DFT results

At the ωB97X-D3(BJ) level, gaseous OiPr⁺ (singlet, rearranged, cation of: isopropoxyl radical) shows an O Hirshfeld charge of -0.03 e. At the ωB97X-D3(BJ) level, gaseous CH2OMe⁻ (singlet, rearranged, anion of: methoxymethyl radical) shows an O Hirshfeld charge of -0.60 e. According to ωB97X-D3(BJ), gaseous ClO⁻ (singlet, anion of: chlorine monoxide) has an O Hirshfeld charge of -0.64 e and a Cl Hirshfeld charge of -0.36 e. At the ωB97X-D3(BJ) level, gaseous HOI⁻ (doublet, anion of: hypoiodous acid) shows an O Hirshfeld charge of -0.48 e, a H Hirshfeld charge of 0.07 e, an I Hirshfeld charge of -0.60 e, an unpaired spin population on oxygen from Hirshfeld analysis of 0.53, an unpaired spin population on hydrogen from Hirshfeld analysis of 0.02 and an unpaired spin population on iodine from Hirshfeld analysis of 0.46.